Calculated properties

Calculations on the reaction Sc(acac)3(g) + 6 Al(CH3CH(CH2)CH3)3(g) → Al3Sc(s) + 3 Al(CH3CH(CH2)CH3)2(acac)(g) + 6 CH3CH(CH3)CH3(g) + 6 CH3C(CH2)CH3(g) (acac: acetylacetonate) with ωB97M-V with measured sublimation enthalpies and rev-vdW-DF2's formation energy of the solid (remark: this method missed its lab check) yield a ΔH_r at 298 K of -1.53 eV.